According to r2SCAN, orthorhombic TaV₂MoP₄ in Pmm2 has an electronic density of states near the Fermi level (within about 0.2 eV) of 0.427 states/eV per atom.
At the r2SCAN level, trigonal ZrNiZnAl in P-3m1 shows an electronic density of states near the Fermi level (within about 0.2 eV) of 0.451 states/eV per atom.
According to LDA, orthorhombic CaPtPb₂O₆ in Cmmm (+1.5% [100] uniaxial strain) (remark: doubtful: the average over energy may be far from the value at the Fermi level itself, and can even change the other way) has an electronic density of states near the Fermi level (within about 0.2 eV) of 0.305 states/eV per atom.
Experimentally, unstrained Au (Fm-3m) has a plasma energy of 8.7 eV, a plasma energy of 8.6 eV (Drude model) and a plasma energy of 8.83 eV (optical constants). At the MS0 level, Au in Fm-3m (+0.75% uniaxial strain along [111]) shows an electronic density of states near the Fermi level (within about 0.2 eV) of 0.281 states/eV per atom, an avg. Fermi velocity v_F of 13.52 10⁵ m/s, a ħω_p (directional average) of 9.045 eV, an ω_p (basal plane) of 9.079 eV, an intraband plasma energy for polarisation parallel to the c axis of 8.978 eV and a ρ_0λ averaged over transport directions of 8.274 10⁻¹⁶ Ω m².
According to PBEsol, W2Si in I4/mcm has an electronic density of states near the Fermi level (within about 0.2 eV) of 0.591 states/eV per atom, a ħω_p (directional average) of 5.487 eV, an ω_p (basal plane) of 4.728 eV, an intraband plasma energy for polarisation parallel to the c axis of 6.754 eV, a ρ_0λ averaged over transport directions of 9.497 10⁻¹⁶ Ω m² and a ρ_0λ within the basal plane of 12.70 10⁻¹⁶ Ω m².
At the PBEsol level, orthorhombic Ag₂AsS₃ in Imm2 ((100) in-plane biaxial strain of -1.5%) (remark: doubtful: the average over energy may be far from the value at the Fermi level itself, and can even change the other way) shows an electronic density of states near the Fermi level (within about 0.2 eV) of 0.499 states/eV per atom.
According to SCAN, orthorhombic Hf₂WN₃ in Immm has an electronic density of states near the Fermi level (within about 0.2 eV) of 0.303 states/eV per atom.
According to HISS, tetragonal YC₂ has an electronic density of states near the Fermi level (within about 0.2 eV) of 0.215 states/eV per atom and an avg. Fermi velocity v_F of 10.83 10⁵ m/s.
At the vdW-DF3-opt2 level, tetragonal Ti₂TaVGe₂ in P-4m2 shows an electronic density of states near the Fermi level (within about 0.2 eV) of 0.575 states/eV per atom.
At the WC level, tetragonal Hf₃TaPd₂ in P4mm (remark: doubtful: the result may owe much to the strain of another method's geometry) shows an electronic density of states near the Fermi level (within about 0.2 eV) of 0.617 states/eV per atom.
At the vdW-DF-cx level, tetragonal IrCuMg₄ in P4/mmm shows an electronic density of states near the Fermi level (within about 0.2 eV) of 0.339 states/eV per atom.
According to PBEsol, cubic ordered Ta₀.₅Nb₀.₅Co₃ in Fm-3m ((110) in-plane biaxial strain of +2%) has an electronic density of states near the Fermi level (within about 0.2 eV) of 1.047 states/eV per atom, an energy relative to the unstrained structure of 15.19 meV per atom and a mean biaxial stress (tension positive) of 10.14 GPa.
At the HSE06 level, cubic IrLiIn₂ in Fm-3m (at the lattice parameters of IrRhIn₂) shows an electronic density of states near the Fermi level (within about 0.2 eV) of 0.297 states/eV per atom and an avg. Fermi velocity v_F of 11.06 10⁵ m/s.
According to PBEsol, Hf3ScP4 in P3m1 has an electronic density of states near the Fermi level (within about 0.2 eV) of 0.315 states/eV per atom, a Hill-averaged shear modulus G_H of 88.31 GPa, a Hill Young's modulus E_H of 218.8 GPa, a c11 of 221.8 GPa, a c12 of 82.11 GPa and a c13 of 100.7 GPa.
At the BEEF-vdW level, rhombohedral Zr₂Mo₃Al in R-3m (at the lattice parameters of Zr₂V₃Al) shows an electronic density of states near the Fermi level (within about 0.2 eV) of 0.788 states/eV per atom.
According to PBEsol, triclinic WHfNbO₆ in P1 has an electronic density of states near the Fermi level (within about 0.2 eV) of 0.447 states/eV per atom.